Computed values

BiMoO4 (C2/c) by r²SCAN => E(lowest non-altermagnetic order) − E(lowest altermagnetic order) -56.1 meV per magnetic atom
O₉V₄W (P1̄) by r2SCAN+U => E(lowest non-altermagnetic order) − E(lowest altermagnetic order) -0.7 meV per magnetic atom
CuF₆KMn (P4₂/mmc) by r2SCAN+U => E(lowest non-altermagnetic order) − E(lowest altermagnetic order) -15.5 meV per magnetic atom
AlO₄Ru (P2₁/c) by r²SCAN => E(lowest non-altermagnetic order) − E(lowest altermagnetic order) -7.2 meV per magnetic atom
FeO (C2/c) by r2SCAN+U => E(lowest non-altermagnetic order) − E(lowest altermagnetic order) -6.7 meV per magnetic atom
I₆NaVW (P4₂/m) by r2SCAN+U+rVV10 => E(lowest non-altermagnetic order) − E(lowest altermagnetic order) -0.4 meV per magnetic atom
Mn₂O₅Ti (Cc) by r2SCAN+U => E(lowest non-altermagnetic order) − E(lowest altermagnetic order) -44.5 meV per magnetic atom
Bi₂Ge₂MnNiO₁₂Sr₂ (Cc) by r²SCAN => E(lowest non-altermagnetic order) − E(lowest altermagnetic order) -5.0 meV per magnetic atom
Mg11Ti4O16 (C2) by r2SCAN+U => E(lowest non-altermagnetic order) − E(lowest altermagnetic order) -2.6 meV per magnetic atom
FeH₂NiO₄ (Cc) by r2SCAN+U => E(lowest non-altermagnetic order) − E(lowest altermagnetic order) -14.9 meV per magnetic atom
BeCu₃O₅Zn (Pmna) by r2SCAN+U => E(lowest non-altermagnetic order) − E(lowest altermagnetic order) -7.1 meV per magnetic atom
Ba₄FMn₂O₁₁SbTa (Cmc2₁) by r²SCAN => E(lowest non-altermagnetic order) − E(lowest altermagnetic order) -12.1 meV per magnetic atom